| compound | symmetry | system | theory | result |
|---|---|---|---|---|
| Al₃BeNi | Cmcm | spin-orbit: if heavy | phonons alone in r²SCAN, at 300 K | intrinsic (phonon-limited) resistivity ρe-ph at room temperature (r²SCAN plus SOC correction, if any) 9.99 μΩ·cm; electron MFP at room temperature (r²SCAN, incl. SOC correction if any) 18.8 nm |
| Re₂Ta₂V | I4/mmm | spin-orbit: if heavy | the Boltzmann equation for a metal (on r²SCAN's electron-phonon coupling, with PBEsol's spin-orbit correction) | intrinsic (phonon-limited) resistivity ρe-ph at room temperature (r²SCAN plus SOC correction, if any) 5.75 μΩ·cm; intrinsic (phonon-limited) resistivity along the easy transport direction at room temperature 4.74 μΩ·cm; resistivity anisotropy ρ_max/ρ_min 2.11; electron MFP at room temperature (r²SCAN, incl. SOC correction if any) 29.5 nm; r2SCAN Drude scattering time τ of electrons at room temperature, including any SOC correction 37.8 fs; 300 K resistivity of 8-nm-wide square nanowires from r2SCAN, corrected for spin-orbit interaction where applicable 23.7 μΩ·cm |
| C49 Si₂Zr | - | spin-orbit: if heavy | phonons alone in r²SCAN, at 300 K | intrinsic (phonon-limited) resistivity ρe-ph at room temperature (r²SCAN plus SOC correction, if any) 17.05 μΩ·cm; electron MFP at room temperature (r²SCAN, incl. SOC correction if any) 15.0 nm |
| KSc4B4O2N | P-3m1 | spin-orbit: if heavy | phonons alone in r²SCAN, at 300 K | intrinsic (phonon-limited) resistivity ρe-ph at room temperature (r²SCAN plus SOC correction, if any) 74.17 μΩ·cm; electron MFP at room temperature (r²SCAN, incl. SOC correction if any) 4.5 nm |
| InRhSc₂ | P4/mmm | spin-orbit: if heavy | phonons alone in r²SCAN, at 300 K | intrinsic (phonon-limited) resistivity ρe-ph at room temperature (r²SCAN plus SOC correction, if any) 37.01 μΩ·cm; electron MFP at room temperature (r²SCAN, incl. SOC correction if any) 5.1 nm |
| Mo₂NTa | P4/nmm | spin-orbit: if heavy | the Boltzmann equation for a metal (on r²SCAN's electron-phonon coupling, with PBEsol's spin-orbit correction) | intrinsic (phonon-limited) resistivity ρe-ph at room temperature (r²SCAN plus SOC correction, if any) 13.25 μΩ·cm; intrinsic (phonon-limited) resistivity along the easy transport direction at room temperature 9.60 μΩ·cm; resistivity anisotropy ρ_max/ρ_min 5.73; electron MFP at room temperature (r²SCAN, incl. SOC correction if any) 15.8 nm; r2SCAN Drude scattering time τ of electrons at room temperature, including any SOC correction 15.6 fs; 300 K resistivity of 8-nm-wide square nanowires from r2SCAN, corrected for spin-orbit interaction where applicable 24.6 μΩ·cm |
| Be₄NbSc₃Si₄ | P-3m1 | spin-orbit: if heavy | phonons alone in r²SCAN, at 300 K | intrinsic (phonon-limited) resistivity ρe-ph at room temperature (r²SCAN plus SOC correction, if any) 29.07 μΩ·cm; electron MFP at room temperature (r²SCAN, incl. SOC correction if any) 7.5 nm |
| LaInSb2 | P21/m | spin-orbit: if heavy | the Boltzmann equation for a metal (on r²SCAN's electron-phonon coupling, with PBEsol's spin-orbit correction) | intrinsic (phonon-limited) resistivity ρe-ph at room temperature (r²SCAN plus SOC correction, if any) 49.06 μΩ·cm; intrinsic (phonon-limited) resistivity along the easy transport direction at room temperature 28.96 μΩ·cm; resistivity anisotropy ρ_max/ρ_min 11.43; electron MFP at room temperature (r²SCAN, incl. SOC correction if any) 7.0 nm; r2SCAN Drude scattering time τ of electrons at room temperature, including any SOC correction 7.4 fs; 300 K resistivity of 8-nm-wide square nanowires from r2SCAN, corrected for spin-orbit interaction where applicable 50.4 μΩ·cm |
| B₂CTh | Cmmm | spin-orbit: if heavy | the Boltzmann equation for a metal (on r²SCAN's electron-phonon coupling, with PBEsol's spin-orbit correction) | intrinsic (phonon-limited) resistivity ρe-ph at room temperature (r²SCAN plus SOC correction, if any) 14.05 μΩ·cm; minimum over directions of the phonon-limited resistivity ρ at room temperature (r2SCAN, with SOC correction if any) 10.11 μΩ·cm; maximum-to-minimum directional resistivity ratio from r2SCAN with any spin-orbit coupling correction 1.97; electron MFP at room temperature (r²SCAN, incl. SOC correction if any) 10.0 nm; Drude relaxation time at room temperature 11.6 fs; 300 K resistivity of 8-nm-wide square nanowires from r2SCAN, corrected for spin-orbit interaction where applicable 18.9 μΩ·cm |
| Ga₂NiY | Cmcm | spin-orbit: if heavy | phonons alone in r²SCAN, at 300 K | intrinsic (phonon-limited) resistivity ρe-ph at room temperature (r²SCAN plus SOC correction, if any) 22.87 μΩ·cm; electron MFP at room temperature (r²SCAN, incl. SOC correction if any) 8.4 nm |
| Hf3BeBN2 | R3m | spin-orbit: if heavy | the Boltzmann equation for a metal (on r²SCAN's electron-phonon coupling, with PBEsol's spin-orbit correction) | intrinsic (phonon-limited) resistivity ρe-ph at room temperature (r²SCAN plus SOC correction, if any) 12.48 μΩ·cm; minimum over directions of the phonon-limited resistivity ρ at room temperature (r2SCAN, with SOC correction if any) 12.20 μΩ·cm; maximum-to-minimum directional resistivity ratio from r2SCAN with any spin-orbit coupling correction 1.07; electron MFP at room temperature (r²SCAN, incl. SOC correction if any) 13.8 nm; r2SCAN Drude scattering time τ of electrons at room temperature, including any SOC correction 15.1 fs; 300 K resistivity of 8-nm-wide square nanowires from r2SCAN, corrected for spin-orbit interaction where applicable 33.8 μΩ·cm |
| Ti3O2 | R-3c | spin-orbit: if heavy | phonons alone in r²SCAN, at 300 K | intrinsic (phonon-limited) resistivity ρe-ph at room temperature (r²SCAN plus SOC correction, if any) 70.72 μΩ·cm; electron MFP at room temperature (r²SCAN, incl. SOC correction if any) 5.8 nm |